Calculated properties

1. Re3 Ru1 Y2 in P63/mmc, hexagonal, (10-12)-oriented surface: DFT-r2SCAN specific surface energy 2.30 J m-2
2. Ba1 Mg1 O2 in P3121, trigonal: DFT-HSE06 calculated smallest direct gap 4.82 eV
3. As2 Cs1 In1 Zn1 in Pnma, orthorhombic, (100)-oriented surface: r2SCAN+rVV10 specific surface energy 0.49 J m-2
4. Ge3 Pt4 Sb2 Te3 in R3, rhombohedral: r2SCAN+rVV10 E_form -0.49 eV per atom
5. Al1 Ge1 Se1 in R-3m, rhombohedral: r2SCAN+rVV10 shear modulus μ 23 GPa, Young's modulus 57 GPa
6. Hg3 Mo1 O4 in P2/c, monoclinic: r2SCAN+rVV10 (remark: without LO-TO splitting) maximum zone-center phonon frequency (no LO-TO splitting) 898 1/cm
7. CsMgBi in P213: DFT-r2SCAN volume per atom 42.4 Å³ per atom
8. Mg2 O8 Pt3 in P63mc, hexagonal, temperature: 300: Boltzmann equation in r2SCAN average lattice thermal conductivity at room temperature (r2SCAN) 18.3 W m⁻¹ K⁻¹, r2SCAN BTE phonon thermal conductivity κph in the direction of poorest heat conduction at room temperature 7.32 W m⁻¹ K⁻¹, ratio of maximum to minimum directional lattice thermal conductivity at room temperature from the Boltzmann transport equation with the r2SCAN functional 3.25, r2SCAN Boltzmann-equation mean phonon linewidth relative to frequency at room temperature 0.92 %, off-diagonal share of the lattice thermal conductivity at room temperature from r2SCAN Boltzmann transport 1.76 %
9. Cs3(P2O2F10)(PF6) in P-1: r2SCAN+rVV10 bulk modulus 20 GPa
10. Ti3TaN4 in R-3m: DFT-r2SCAN shear modulus μ 184 GPa, Young's modulus 459 GPa
11. As2 Se1 Te2 in P21/c, monoclinic: r2SCAN+D4 shear modulus μ 13 GPa, Young's modulus 30 GPa
12. Na2CuO2 in Immm: r2SCAN+U volume per atom 13.0 Å³ per atom